Formula, System, Functional, Remark, ¹⁷O quadrupole coupling constant (C_Q) [MHz]
"InGaZnO4 (amorphous, low density, 4.75 g/cm³)", "O atom (bonded to 1 In and 2 Zn; 3.16 Å from the defect) at interstitial H (charge -1; as H on metal; nearest metals Zn at 1.7 Å, In at 2.2 Å, In at 2.2 Å, Ga at 2.9 Å and In at 3.3 Å)", LAK on r²SCAN geometries, such values missed their lab check; a learned potential made the glass; usually not the lowest form at this charge; includes a lasting rearrangement of the glass, 4.82